First-principles data

TiVCrN3 (space group P3m1) by SCAN => net magnetic moment μ 0.7 μ_B/atom
HfCrRuAl (space group F-43m), spins parallel by MN12-SX => largest local magnetic moment (spin contribution) 3.401 μ_B
Pt10NiPd (space group P2/m) by optB86b-vdW => mean density of states in a window of roughly ±0.4 eV centred on E_F 1.205 states/eV per atom, electron spin polarization in an energy window around E_F -5.12 %, largest local magnetic moment (spin contribution) 0.463 μ_B
MoPt3 (space group R-3m) by r²SCAN+rVV10 => mean density of states in a window of roughly ±0.2 eV centred on E_F 0.803 states/eV per atom, average Fermi velocity 5.348 10⁵ m/s
MgHf3C (space group Pm-3m) by r²SCAN => volumetric mass density 10.33 g/cm^3, average nearest-neighbor distance ⟨d_NN⟩ 2.444 angstrom, a-axis length 4.513 angstrom, average nearest-neighbor distance at the 2-coordinate Hf site 2.257 angstrom
CaZrN2 (space group P4/mmm), P2/m order with 67% unlike pairs by r²SCAN+SOC => calculated energy band gap 0.0 eV
MnRu4Pb3 (space group I4/mmm), +1.6% biaxial strain in the (001) plane, other dimensions held by HISS => mean density of states in a window of roughly ±0.4 eV centred on E_F 0.323 states/eV per atom, largest local magnetic moment (spin contribution) 4.495 μ_B
ordered Ta0.25Nb0.75Ni2 (space group P3m1), +0.5% biaxial strain in the (10-10) plane by r²SCAN => mean density of states in a window of roughly ±0.4 eV centred on E_F 1.285 states/eV per atom, elastic strain energy 0.676 meV/atom, mean in-plane normal stress in the tension-positive convention 1.913 GPa
SrTiSb2 (space group R-3m) by r²SCAN => a-axis length 4.191 angstrom, length of lattice vector c 22.44 angstrom, volumetric mass density 5.531 g/cm^3, average nearest-neighbor distance ⟨d_NN⟩ 2.960 angstrom
BaCa3Se4 (space group Cmmm) by r²SCAN => formation energy -2.3 eV/atom
Li3GaN2 (space group Ia-3) by HSE06 => calculated energy band gap 3.8 eV; vs experiment: band gap = 4.15 eV (cubic)
Mo3PtB4 (space group Pmmm) by PBEsol => mean density of states in a window of roughly ±0.2 eV centred on E_F 0.476 states/eV per atom
Mg3HgN2O (space group P4/mmm) by r²SCAN => elastic constant C44 47.61 GPa, ν_H 0.274, longitudinal sound velocity v_l (polycrystalline) 5.830 km s⁻¹, speed of sound (shear waves, polycrystal) 3.253 km s⁻¹, Debye temperature Θ_D from the average sound velocity 473.1 K
Cu3POSe3 (space group Cm) by SevenNet-0 (machine-learned potential) => atomic volume 19 Å3/atom
Ca5Al4Sn (space group P4/mmm) by r²SCAN => calculated energy band gap 0.0 eV
VCu3 (space group Pmmn) by r²SCAN => formation energy 0.2 eV/atom